Simulation summary

With r2SCAN+SOC, we obtain for AgC4N3 in Ima2 a valence spin splitting of 5 meV and a conduction spin splitting of 0.00 meV. With r2SCAN+SOC, we obtain for K6Se2O9 in P41212 a valence spin splitting of 0.00 meV and a conduction spin splitting of 0.00 meV. Calculations on CsRb2ZnCl5 in I4/mcm with r2SCAN+SOC yield a valence spin splitting of 0.00 meV, a valence spin splitting coefficient α of 0.00 eV Å, a conduction spin splitting of 0.00 meV and a conduction spin splitting coefficient α of 0.00 eV Å. Calculations on RuCa2P4 in Pbca with r2SCAN+SOC yield a valence spin splitting of 0.00 meV, a valence spin splitting coefficient α of 0.00 eV Å, a conduction spin splitting of 0.00 meV and a conduction spin splitting coefficient α of 0.00 eV Å. Calculations on C33H33Fe3MoO3P3 in R3 with r2SCAN+SOC yield a valence spin splitting of 5 meV and a conduction spin splitting of 3 meV. Calculations on PdK2Br2Cl2 in Cmmm with r2SCAN+SOC yield a valence spin splitting of 0.00 meV, a valence spin splitting coefficient α of 0.00 eV Å, a conduction spin splitting of 0.00 meV and a conduction spin splitting coefficient α of 0.00 eV Å. Calculations on In2KRbI4 in P2/m with r2SCAN+SOC yield a valence spin splitting of 0.00 meV, a valence spin splitting coefficient α of 0.00 eV Å, a conduction spin splitting of 0.00 meV and a conduction spin splitting coefficient α of 0.00 eV Å. With r2SCAN+SOC, we obtain for Te2SeO7 in Pmn21 a valence spin splitting of 1 meV, a valence spin splitting coefficient α of 0.05 eV Å and a conduction spin splitting of 15 meV. With r2SCAN+SOC, we obtain for Fr2AuOH in P21/m a valence spin splitting of 0.00 meV, a valence spin splitting coefficient α of 0.00 eV Å, a conduction spin splitting of 0.00 meV and a conduction spin splitting coefficient α of 0.00 eV Å. Calculations on HgCd4S5 in R3m with r2SCAN+SOC yield a valence spin splitting of 7 meV, a valence spin splitting coefficient α of 0.33 eV Å, a conduction spin splitting of 0.00 meV and a conduction spin splitting coefficient α of 0.11 eV Å. With r2SCAN+SOC, we obtain for C6H6N6S in P21/c a valence spin splitting of 0.00 meV, a valence spin splitting coefficient α of 0.00 eV Å, a conduction spin splitting of 0.00 meV and a conduction spin splitting coefficient α of 0.00 eV Å. Calculations on C18H20N8NiO2 in P-1 with r2SCAN+SOC yield a valence spin splitting of 0.00 meV, a valence spin splitting coefficient α of 0.00 eV Å, a conduction spin splitting of 0.00 meV and a conduction spin splitting coefficient α of 0.00 eV Å. With r2SCAN+SOC, we obtain for PtNaKP2 in Cmcm a valence spin splitting of 0.00 meV, a valence spin splitting coefficient α of 0.00 eV Å, a conduction spin splitting of 0.00 meV and a conduction spin splitting coefficient α of 0.00 eV Å. With r2SCAN+SOC, we obtain for ZnAg2GeS4 in Pmn21 a valence spin splitting of 3 meV, a conduction spin splitting of 0.00 meV and a conduction spin splitting coefficient α of 0.05 eV Å. Calculations on (NH4)2PO3F in Pna21 with r2SCAN+SOC yield a valence spin splitting of 0.00 meV and a conduction spin splitting of 0.00 meV. Calculations on AlBiSr2S5 in Cmc21 with r2SCAN+SOC yield a valence spin splitting of 4 meV, a conduction spin splitting of 16 meV and a conduction spin splitting coefficient α of 0.29 eV Å. With r2SCAN+SOC, we obtain for RbMgCl3 in P63/mmc a valence spin splitting of 0.00 meV, a valence spin splitting coefficient α of 0.00 eV Å, a conduction spin splitting of 0.00 meV and a conduction spin splitting coefficient α of 0.00 eV Å. Calculations on TiRb2At6 in Fm-3m with r2SCAN+SOC yield a valence spin splitting of 0.00 meV, a valence spin splitting coefficient α of 0.00 eV Å, a conduction spin splitting of 0.00 meV and a conduction spin splitting coefficient α of 0.00 eV Å. Calculations on CdOHF in P212121 with r2SCAN+SOC yield a valence spin splitting of 39 meV, a valence spin splitting coefficient α of 0.25 eV Å and a conduction spin splitting of 0.00 meV. With r2SCAN+SOC, we obtain for Rb3CuO3 in P-1 a valence spin splitting of 0.00 meV, a valence spin splitting coefficient α of 0.00 eV Å, a conduction spin splitting of 0.00 meV and a conduction spin splitting coefficient α of 0.00 eV Å. With r2SCAN+SOC, we obtain for TlHSO4 in P21/m a valence spin splitting of 0.00 meV, a valence spin splitting coefficient α of 0.00 eV Å, a conduction spin splitting of 0.00 meV and a conduction spin splitting coefficient α of 0.00 eV Å. With r2SCAN+SOC, we obtain for K6Ge2O7 in P21/c a valence spin splitting of 0.00 meV, a valence spin splitting coefficient α of 0.00 eV Å, a conduction spin splitting of 0.00 meV and a conduction spin splitting coefficient α of 0.00 eV Å. With r2SCAN+SOC, we obtain for CsCoMo2O8 in C2/m a valence spin splitting of 0.00 meV, a valence spin splitting coefficient α of 0.00 eV Å, a conduction spin splitting of 0.00 meV and a conduction spin splitting coefficient α of 0.00 eV Å. Calculations on V2SrCs2O7 in C2/c with r2SCAN+SOC yield a valence spin splitting of 0.00 meV, a valence spin splitting coefficient α of 0.00 eV Å, a conduction spin splitting of 0.00 meV and a conduction spin splitting coefficient α of 0.00 eV Å.